DFT results

Q: What does VASP (PBE, half hole) give for a dimerized surface with F–Si–O–Si(CH<sub>2</sub>)(O)–NH<sub>2</sub> units, strained by −1 percent?
A: The N 1s binding energy shift is 0.84 eV and the left-atom Si 2p BE shift is 2.13 eV.

Q: What does VASP (PBE, initial state) give for the H<sub>3</sub>CO–Si(NH)–O–Si(O)–OCH<sub>3</sub> dimer under +2% strain?
A: The N 1s binding energy shift is -0.91 eV and the 2p core-level shift (CLS) of the right-hand silicon atom is 0.81 eV.

Task: estimate the r²SCAN ΔSCF with a full core hole result for the Si–Si dimer with H<sub>2</sub>N– on the left atom and –F on the right under +2% applied strain.
Answer: N 1s binding energy shift -0.27 eV

Q: What does VASP (PBE, half hole) give for H2N–Si–Si–CH3 dimers at +0.5% strain?
A: The N 1s binding energy shift is 0.04 eV, the left-atom Si 2p BE shift is 0.68 eV and the 2p core-level shift (CLS) of the right-hand silicon atom is 0.34 eV.

Task: estimate the VASP (PBE, half hole) result for the F-Si-CH<sub>2</sub>-Si(O)-NH<sub>2</sub> dimer configuration with an applied strain of −1%.
Answer: N 1s binding energy shift 0.17 eV and 2p core-level shift (CLS) of the right-hand silicon atom 1.31 eV

Q: What does VASP (PBE, initial state) give for the H<sub>3</sub>CO-Si-CH<sub>2</sub>-Si-NH<sub>2</sub> dimer configuration (strain ε = −1%)?
A: The N 1s binding energy shift is -0.51 eV and the 2p core-level shift (CLS) of the right-hand silicon atom is 0.07 eV.

Q: What does r²SCAN ΔSCF with a full core hole give for HO–Si–CH2–Si–NH2 dimers?
A: The N 1s binding energy shift is 0.56 eV and the 2p core-level shift (CLS) of the right-hand silicon atom is 1.02 eV.